Calculated properties

Q: What does r²SCAN+D3(BJ)-ATM give for the point defect Nb_Hf in FeB-type hafnium monosilicide (1/16 substitution)?
A: The density of states within about 0.4 eV of the Fermi level is 0.267 states/eV per atom.

Task: estimate the r2SCAN result for MoVS2Se2 [P-6m2, #187].
Answer: density of states within about 0.4 eV of the Fermi level 0.089 states/eV per atom, spin polarisation near the Fermi level -18.47 % and largest spin moment on one atom 1.082 μB

Task: estimate the r2SCAN result for the point defect O_N (site 1 of 2) in Ga5N2P2As [Cm, #8] (1/6 substitution).
Answer: density of states within about 0.4 eV of the Fermi level 0.083 states/eV per atom

Q: What does PBEsol give for TiMo2WFe8 [P3m1, #156]?
A: The density of states within about 0.4 eV of the Fermi level is 1.370 states/eV per atom.

Task: estimate the TPSS result for CeMg2Si2-type BaPd2As2.
Answer: density of states within about 0.4 eV of the Fermi level 0.526 states/eV per atom

Task: estimate the WC result for Bi4TeSe [P-3m1].
Answer: density of states within about 0.4 eV of the Fermi level 0.464 states/eV per atom

Task: estimate the r2SCAN result for the point defect O_F (1-fold site) in CdTiH3F3 [Pmmm, #47] (x_O = 16.7%) (remark: doubtful).
Answer: density of states within about 0.4 eV of the Fermi level 0.069 states/eV per atom

Task: estimate the PW91 result for Mg2CdAs2 [P-4m2].
Answer: density of states within about 0.4 eV of the Fermi level 0.162 states/eV per atom

Task: estimate the r²SCAN+rVV10 result for VMo3N4 [P-3m1, #164].
Answer: density of states within about 0.4 eV of the Fermi level 0.392 states/eV per atom

Task: estimate the r2SCAN result for the point defect Sb_Ge in GeCSi6 [R3, #146] (1/4 substitution) (remark: doubtful).
Answer: density of states within about 0.4 eV of the Fermi level 0.178 states/eV per atom

Q: What does LDA give for the point defect B_C (next to 2 C and 2 Si) in SiC (silicon carbide) [Cm, #8] (1/15 substitution)?
A: The density of states within about 0.4 eV of the Fermi level is 0.076 states/eV per atom.

Task: estimate the r2SCAN result for the point defect O_N (site 4 of 4) in Ta3Mo3N4 [P4mm, #99] (x_O = 12.5%).
Answer: density of states within about 0.4 eV of the Fermi level 0.310 states/eV per atom

Task: estimate the optB86b-vdW result for the point defect Sc_Hf in AlB2-type hafnium diboride [P6/mmm, #191] (1/8 substitution).
Answer: density of states within about 0.4 eV of the Fermi level 0.099 states/eV per atom

Task: estimate the PBE result for a neutral Si-on-Nb antisite in NbTi3Si4 [Pmmm] (32-atom cell).
Answer: density of states within about 0.4 eV of the Fermi level 0.564 states/eV per atom

Q: What does r2SCAN give for the point defect H_i^0 in PbSiGe2 [P1, #1] (periodic cell with 32 atoms) (remark: doubtful)?
A: The density of states within about 0.4 eV of the Fermi level is 0.135 states/eV per atom.

Task: estimate the BLYP result for the point defect V_Sr^0 in Sr4Bi3 [I-43d, #220] (periodic cell with 28 atoms) (remark: doubtful).
Answer: density of states within about 0.4 eV of the Fermi level 0.747 states/eV per atom